Calculated properties

crystal  system  functional  remark  result
CH<sub>3</sub>CH(CH<sub>3</sub>)OH* → CH<sub>3</sub>CH(CH<sub>3</sub>)O* + H* on Ru(0001) with 1.9 chd per nm²  1.59 nm² cell, chd: 1,3-cyclohexadiene  harmonic transition-state theory on rev-vdW-DF2  this method missed its lab check on clean surfaces' barriers; may be too fast, as any rise to the separated fragments isn't counted  log10 of the forward rate constant in s⁻¹ at 200 °C 9.9; log10 of the forward rate constant in s⁻¹ at 300 °C 10.4; log10 of the forward rate constant in s⁻¹ at 400 °C 10.8
the reaction RhCl3* → RhCl2* + Cl* on Rh(111) precovered with 23.8 B per nm²  1.01 nm² cell  harmonic transition-state theory on optB88-vdW//rev-vdW-DF2  the same calculation in rev-vdW-DF2 missed its lab check on clean surfaces' barriers; the surface itself rearranges; the layer rearranges into a lower form than its reference; an adsorbed state may be short-lived; it may split as it lands; the layer has a lower arrangement that the search missed; the saddle has no imaginary mode on a rigid slab; counts from the reactant's rearranged layer; the saddle is mainly another motion than the bond's breaking; may be too fast, as any rise to the separated fragments isn't counted  log10 of the forward rate constant in s⁻¹ at 200 °C 12.2; log10 of the forward rate constant in s⁻¹ at 300 °C 12.3; log10 of the forward rate constant in s⁻¹ at 400 °C 12.3
step MoO<sub>2</sub>F<sub>2</sub>* + Al* → MoO<sub>2</sub>F* + AlF* on Mo(110) with a preadsorbed Al coverage of 14.3 nm⁻²  1.12 nm² cell  harmonic transition-state theory on optB88-vdW//rev-vdW-DF2  the same calculation in rev-vdW-DF2 missed its lab check on clean surfaces' barriers; an adsorbed state may be short-lived; it may split as it lands; the path may rise further; only an estimate, as no saddle converged; may be too fast, as any rise to the separated fragments isn't counted; further bonds break past the saddle  log10(k<sub>f</sub>/s⁻¹) at 200 °C, per site at unit coverages 4.4; log10(k<sub>f</sub>/s⁻¹) at 300 °C, per site at unit coverages 6.0; log10(k<sub>f</sub>/s⁻¹) at 400 °C, per site at unit coverages 7.1
the reaction CN* → C* + N* on Al/Cu-terminated η2-CuAl(001) (axes b < c < a)  -  harmonic transition-state theory on optB88-vdW//rev-vdW-DF2  the same calculation in rev-vdW-DF2 missed its lab check on barriers  log10 of the forward rate constant in s⁻¹ at 200 °C -16.4; log10 of the forward rate constant in s⁻¹ at 300 °C -11.4; log10 of the forward rate constant in s⁻¹ at 400 °C -7.9; log10 of the reverse rate constant in s⁻¹ at 300 °C, per site at unit coverages -3.6
surface reaction Ir(cyclo[CCHCHCHCH])(cod)(ads) → Ir(cod)(ads) + cyclo[CCHCHCHCH](ads) on Ir(111)  cod: 1,5-cyclooctadiene  harmonic transition-state theory on RPBE//rev-vdW-DF2  an adsorbate's ring lies on the surface, and has nearly left its metal; the saddle has no imaginary mode on a rigid slab  log10 of the forward rate constant in s⁻¹ at 200 °C 8.7; log10 of the forward rate constant in s⁻¹ at 300 °C 9.6; log10 of the forward rate constant in s⁻¹ at 400 °C 10.1
reaction Ni(acac)* → Ni(CH3C(O)CHC(CH2)O)* + H* on Al-terminated NiAl(100)  acac: acetylacetonate  harmonic transition-state theory on RPBE//rev-vdW-DF2  -  log10 of the forward rate constant in s⁻¹ at 200 °C 3.7; log10 of the forward rate constant in s⁻¹ at 300 °C 5.2; log10 of the forward rate constant in s⁻¹ at 400 °C 6.2; log10 of the reverse rate constant in s⁻¹ at 300 °C, per site at unit coverages -0.4
RuHF₄* + H* → RuF₄* + H₂* on RuAl(110) (Al/Ru termination)  -  harmonic transition-state theory on RPBE//rev-vdW-DF2  only an estimate, as no saddle converged  log10(k<sub>f</sub>/s⁻¹) at 200 °C, per site at unit coverages -1.9; log10(k<sub>f</sub>/s⁻¹) at 300 °C, per site at unit coverages 0.8; log10(k<sub>f</sub>/s⁻¹) at 400 °C, per site at unit coverages 2.7; log10 of the reverse rate constant in s⁻¹ at 300 °C, per site at unit coverages -0.4
reaction acac* → CH3C(CH)O* + CH3CO* on Co/Si-terminated CoSi2(110)  acac: acetylacetonate  harmonic transition-state theory on RPBE//rev-vdW-DF2  -  log10 of the forward rate constant in s⁻¹ at 200 °C 8.5; log10 of the forward rate constant in s⁻¹ at 300 °C 9.4; log10 of the forward rate constant in s⁻¹ at 400 °C 10.1; log10 of the reverse rate constant in s⁻¹ at 300 °C, per site at unit coverages 5.9
reaction MoO<sub>2</sub>Br<sub>2</sub>* + Si* → MoO<sub>2</sub>Br* + SiBr* on Si-terminated Mo<sub>5</sub>Si<sub>3</sub>(110)  -  harmonic transition-state theory on RPBE//rev-vdW-DF2  -  log10(k<sub>f</sub>/s⁻¹) at 200 °C, per site at unit coverages 3.3; log10(k<sub>f</sub>/s⁻¹) at 300 °C, per site at unit coverages 5.0; log10(k<sub>f</sub>/s⁻¹) at 400 °C, per site at unit coverages 6.2; log10 of the reverse rate constant in s⁻¹ at 300 °C, per site at unit coverages -2.0
the reaction N2* → 2 N* on Mo/Si-terminated tetragonal MoSi2(110)  -  harmonic transition-state theory on optB88-vdW//rev-vdW-DF2  the same calculation in rev-vdW-DF2 missed its lab check on barriers  log10 of the forward rate constant in s⁻¹ at 200 °C 0.0; log10 of the forward rate constant in s⁻¹ at 300 °C 2.0; log10 of the forward rate constant in s⁻¹ at 400 °C 3.4; log10 of the reverse rate constant in s⁻¹ at 300 °C, per site at unit coverages -12.6; common logarithm of the reaction probability per molecule striking the surface from the gas at 300 °C -5.0
elementary step CoCl<sub>2</sub>* → CoCl* + Cl* on CoAl(110) (Al/Co termination, CH<sub>3</sub>CH(CH<sub>2</sub>)CH<sub>3</sub> precoverage 3.3 nm⁻²)  0.91 nm² cell  harmonic transition-state theory on r²SCAN+rVV10//rev-vdW-DF2  the same calculation in rev-vdW-DF2 missed its lab check on clean surfaces' barriers; the energy of spin polarization is rev-vdW-DF2's; the saddle has no imaginary mode on a rigid slab; the barrier may be too low, as DFT didn't follow the whole path; the slab's lower magnetic state isn't used; may be off by tenths of an eV, from the treatment of spin  log10 of the forward rate constant in s⁻¹ at 200 °C 7.9; log10 of the forward rate constant in s⁻¹ at 300 °C 8.7; log10 of the forward rate constant in s⁻¹ at 400 °C 9.3; log10 of the reverse rate constant in s⁻¹ at 300 °C, per site at unit coverages -0.5
decomposition of surface-bound Al(CH<sub>3</sub>)<sub>2</sub>Cl<sub>2</sub> to surface-bound Al(CH<sub>3</sub>)Cl<sub>2</sub> and CH<sub>3</sub> on aluminum-terminated Ni<sub>2</sub>Al<sub>3</sub>(10-11)  -  harmonic transition-state theory on rev-vdW-DF2  this method missed its lab check on barriers  log10 of the forward rate constant in s⁻¹ at 200 °C 7.6; log10 of the forward rate constant in s⁻¹ at 300 °C 8.3; log10 of the forward rate constant in s⁻¹ at 400 °C 8.7; log10 of the reverse rate constant in s⁻¹ at 300 °C, per site at unit coverages 1.8
SiH<sub>2</sub>I<sub>2</sub>* → SiHI<sub>2</sub>* + H* on the Si-terminated TaSi<sub>2</sub>(10-12) surface with 7.9 CH<sub>3</sub>/nm² preadsorbed  1.53 nm² cell  harmonic transition-state theory on RPBE//rev-vdW-DF2  the surface itself rearranges; an adsorbed state may be short-lived; it may split as it lands; the layer has a lower arrangement that the search missed; the saddle is mainly another motion than the bond's breaking; the reactant is unbound in this method, so this means little  log10 of the forward rate constant in s⁻¹ at 200 °C -2.3; log10 of the forward rate constant in s⁻¹ at 300 °C 0.3; log10 of the forward rate constant in s⁻¹ at 400 °C 2.1
SiHCH₂CHCH₂(ads) → SiCH₂CHCH₂(ads) + H(ads) on NiSi(010) (Ni/Si termination, b < a < c)  -  harmonic transition-state theory on r²SCAN+rVV10//rev-vdW-DF2  the same calculation in rev-vdW-DF2 missed its lab check on barriers  log10 of the forward rate constant in s⁻¹ at 200 °C 7.5; log10 of the forward rate constant in s⁻¹ at 300 °C 8.5; log10 of the forward rate constant in s⁻¹ at 400 °C 9.2; log10 of the reverse rate constant in s⁻¹ at 300 °C, per site at unit coverages 7.7
reaction Ti(N(CH3)2)2Cl2* + SiCl3* → Ti(N(CH3)2)2Cl* + SiCl4* on Si/Ti-terminated Ti5Si3(0001)  -  harmonic transition-state theory on rev-vdW-DF2  this method missed its lab check on barriers; the program warned about an electronic state; the barrier may be far too high, as the path may not begin at the reactant's lowest pose; further bonds break past the saddle  log10(k<sub>f</sub>/s⁻¹) at 200 °C, per site at unit coverages -5.1; log10(k<sub>f</sub>/s⁻¹) at 300 °C, per site at unit coverages -2.0; log10(k<sub>f</sub>/s⁻¹) at 400 °C, per site at unit coverages 0.2; log10 of the reverse rate constant in s⁻¹ at 300 °C, per site at unit coverages 6.1
dissociation of adsorbed cyclo[CH<sub>2</sub>CH<sub>2</sub>CH<sub>2</sub>CH<sub>2</sub>CH] into cyclo[CH<sub>2</sub>CH<sub>2</sub>CH<sub>2</sub>CHCH]* and H* on Pt(111)  -  harmonic transition-state theory on rev-vdW-DF2  this method missed its lab check on barriers  log10 of the forward rate constant in s⁻¹ at 200 °C 8.6; log10 of the forward rate constant in s⁻¹ at 300 °C 9.4; log10 of the forward rate constant in s⁻¹ at 400 °C 9.9; log10 of the reverse rate constant in s⁻¹ at 300 °C, per site at unit coverages 4.9
reaction Hf(CH3O)(MeCp)* → Hf(CH3O)* + (MeCp)* on Hf/N-terminated HfN(100)  -  harmonic transition-state theory on r²SCAN+rVV10//rev-vdW-DF2  the same calculation in rev-vdW-DF2 missed its lab check on barriers  log10 of the forward rate constant in s⁻¹ at 200 °C -8.2; log10 of the forward rate constant in s⁻¹ at 300 °C -4.5; log10 of the forward rate constant in s⁻¹ at 400 °C -2.0; log10 of the reverse rate constant in s⁻¹ at 300 °C, per site at unit coverages 6.4